Q: What does r2SCAN+rVV10 give for InCd2AgS4 (space group Cm)?
A: The stiffness coefficient c46 is -0.5 GPa.

Q: What does DFT-r2SCAN give for Y6As2TeS3 (space group C2/m)?
A: The stiffness coefficient c46 is -11.7 GPa.

Task: estimate the DFT-r2SCAN result for FeHf3Sc3Te2 (space group Amm2).
Answer: stiffness coefficient c44 40.9 GPa, stiffness coefficient c55 70.3 GPa and stiffness coefficient c66 71.4 GPa

Q: What does DFT-r2SCAN give for CaPO3 (space group P21/c)?
A: The stiffness coefficient c46 is 1.9 GPa.